We ran PBE on the gallium aluminum oxide GaAlO3 in Cc, monoclinic and found that its V/N is 13.2 Å3/atom.

We ran MS2 on the tungsten cobalt nickel silicide WCoNi2Si8 in P2/m, monoclinic and found that its V/N is 13.7 Å3/atom.

We ran LDA on ordered PbS0.25Se0.25Te0.5 in R3m, rhombohedral (+1% (0001) biaxial strain) and found that its V/N is 29.3 Å3/atom.

We ran r²SCAN on ordered Sc0.5Al0.5N in R-3m, rhombohedral and found that its V/N is 9.9 Å3/atom.